CaMgSi in Pnma / r2SCAN+rVV10 / net moment: 0.00 μB per atom
Fe2Ga3O12Y3 garnet / r2SCAN+U / net moment: 0.00 μB per atom
pentlandite Co9S8 / DFT-r2SCAN (remark: the magnetic order is undecided) / net moment: 0.00 μB per atom
Sb2Te4Zn in R-3m / r2SCAN+rVV10 / net moment: 0.00 μB per atom